LDA gives a neutral missing Tl atom in Li3 Te3 Tl1 [Pm-3m] (vs. pure elements, 28 atoms/cell) (remark: doubtful: it includes the strain energy of another functional's geometry) a ΔE_f of 1.80 eV.
SevenNet-0 (machine-learned potential) predicts that neutral Cu on the Pt site in L12 CuPt3 [Pm-3m] (32-atom supercell, Pt-rich conditions) has a ΔE_f of 0.27 eV.
PBE predicts that neutral Mg on the Ag site in Ag1 Mg2 Zn1 [Fm-3m] (vs. pure elements, 32 atoms/cell) (remark: doubtful) has a ΔE_f of 0.73 eV.
PET-OMat-S (machine-learned potential) predicts that a neutral missing Cu atom in Al2 Cu1 [Cmmm] (36-atom supercell, Cu-rich conditions) has a ΔE_f of 0.57 eV.
PBE predicts that a neutral missing Al atom in layered alpha-LiAlO2 (vs. pure elements, 28 atoms/cell) (remark: doubtful: it includes the strain energy of another functional's geometry) has a ΔE_f of 11.25 eV.
PBEsol gives neutral Si on the In site in Ge1 In2 O7 Si1 [Cm] (vs. pure elements, 33 atoms/cell) a ΔE_f of -0.81 eV.
LDA gives a neutral N vacancy (next to 6 Sc) in YSc5N6 [C2/m] (36-atom cell, from the pure elements) a ΔE_f of 3.83 eV.
r²SCAN gives neutral Ta on the Y site in O4 Ta1 Y1 [P21] (vs. pure elements, 24 atoms/cell) (remark: doubtful: it includes the strain energy of another functional's geometry) a ΔE_f of 5.08 eV.
r²SCAN predicts that neutral P on the C site in C2 Mo3 P4 Ti3 [P-3m1] (vs. pure elements, 48 atoms/cell) has a ΔE_f of -0.63 eV.
PBEsol gives a neutral Li-on-In antisite in LiIn [Pm-3m] (32-atom cell, Li-rich) a ΔE_f of -0.48 eV.
PBEsol gives a neutral interstitial B atom in Ge1 Hf1 Si3 Ti1 [C2] (vs. pure elements, 36 atoms/cell) a ΔE_f of 0.64 eV.
PBE predicts that a neutral missing Ge atom (site 4 of 6) in Ge6 Si1 Sn5 [P3m1] (vs. pure elements, 36 atoms/cell) (remark: doubtful: it includes the strain energy of another functional's geometry) has a ΔE_f of 0.53 eV.
PBEsol gives a neutral missing O atom (site 2 of 2) in Hf1 O8 Ti2 Zr1 [I-4] (vs. pure elements, 24 atoms/cell) a ΔE_f of 5.58 eV.
PBE+D3 predicts that a neutral F vacancy in Rb2SnF6 [P-3] (27-atom cell, from the pure elements) (remark: doubtful: it includes the strain energy of another functional's geometry) has a ΔE_f of 4.64 eV.
r²SCAN+D3(BJ)-ATM predicts that a neutral missing La atom in Ba2 La1 Nb1 O6 [C2/m] (vs. pure elements, 40 atoms/cell) (remark: doubtful: it includes the strain energy of another functional's geometry) has a ΔE_f of 12.62 eV.
PET-OMat-S (machine-learned potential) gives a neutral interstitial H atom in C1 Ge2 Si1 [Pmn21] (vs. pure elements, 32 atoms/cell) a ΔE_f of 0.11 eV.